First-principles data

r2SCAN gives Li₂US₃ (#12) (remark: the magnetic order is undecided) a net magnetization of 0.3 μB/atom. r2SCAN+rVV10 gives SrAg2Br4 (I422) a net magnetization of 0.0 μB/atom. r2SCAN predicts that LaYAu₂ (#38) has a net magnetization of 0.0 μB/atom. r2SCAN predicts that ThAuSn (#156) has a net magnetization of 0.0 μB/atom.